Simulation summary

Formula & Symmetry & System & Functional & Remark & Result \\
\hline
Rb$_{2}$Sn(OH)$_{6}$ & #148 & - & r2SCAN+rVV10 & - & elongation of the equilibrium crystal shape 1; flatness of the Wulff polyhedron 1.24; fraction of the Wulff shape covered by the predominant {hkl} family 56 %; Wulff-averaged surface energy 0.36 J/m²; energy of formation of a 5 nm nanocrystal -1.449 eV per atom; sphericity of the Wulff shape 0.87 \\
Cu$_{15}$Mg$_{8}$Ge$_{8}$NbTe$_{32}$ & #82 & - & r2SCAN+rVV10 & the magnetic order is undecided & net spin moment 0.0 μ_B/atom \\
Co5Al4Ge & P4/mmm & (001) surface & learned potential, on a structure that it relaxed and DFT didn't & - & MLIP adsorption energy of H (MLIP-relaxed structure, no DFT relaxation) -0.01 eV \\
Sc5SnTe5 & C2/m & - & r²SCAN & - & bulk modulus B$_{0}$ 55 GPa \\